DFT results

compound & symmetry & method & energy of mixing from Ag2SnSSe2 and Ag2SnSTe2 in the Cmc21 structure [meV/atom] \\
\hline
Ag2SnSTeSe & Cc & AM05 & 1.598 \\